PET-MAD-S 1.6 (machine-learned potential) predicts that GeSi4C5 (#119) (remark: without LO-TO splitting) has an ω_max(Γ) of 902 cm-1.
PBEsol gives the indium gallium telluride In5Ga3Te8 (#5) (+0.8% (100) biaxial strain) a V/N of 29.7 Å³ per atom.
In the lab, ZrS2 (P-3m1) shows a density of 3.78 g/cm³. PBEsol predicts that the zirconium sulfide ZrS2 (#29) has a calculated density of 4.427 g/cc, an average nearest-neighbor distance of 2.513 angstrom, a lattice parameter along the a axis of 6.374 angstrom, a b lattice parameter of 6.012 angstrom, a c-axis length of 6.082 angstrom and an average distance from the S site to its first coordination shell of 2.603 angstrom.
PBEsol predicts that Ge3Si5 (#35) (ε_[010] = -1.6%, uniaxial) has a lowest zone-center optical phonon frequency (negative if imaginary) of 81.47 cm-1.